formula, symmetry, case, method, remark, conduction-band effective mass [m0], lab value
P2-type NaCoO2, -, +4.5% shear strain between [1-100] and [0001], r2SCAN, doubtful, 1.15, -
trigonal CaMn2O8, P-3m1, -, r2SCAN+D3(BJ), -, 1.79, -
Cs2NaRhF6, Fm-3m, -, optB88-vdW, -, 1.96, -
Bi2Te3, Fdd2, -, PBEsol, doubtful: the gap is so narrow that the bands may be inverted, 0.15, "Bi2Te3 (tetradymite, R-3m): electron mass = 0.58 m_e (density-of-states)"
triclinic C6Al2Cl10N2S4, P-1, -, r2SCAN+D3(BJ), doubtful, 2.12, -
triclinic Ba2Ag4Sn2SeS5Te2, P1, -, vdW-DF, -, 0.32, -
monoclinic SnGeSi2O8, Pm, -, r2SCAN, -, 0.36, -
matlockite-type BiOI, -, -, r2SCAN+D3(BJ), -, 0.29, -
orthorhombic SrZrO3, Cmcm, +5.4% shear strain between [100] and [001], r2SCAN, -, 0.62, -
orthorhombic Sn3HfO8, C222, on the lattice of Sn3GeO8, PBEsol, -, 0.34, -
triclinic C6H4FNO2, P1, at 2 GPa, rVV10, -, 2.11, -
tetragonal Ga2S3, I4_1md, +1% uniaxial strain along [001], PBEsol+D3, -, 0.29, -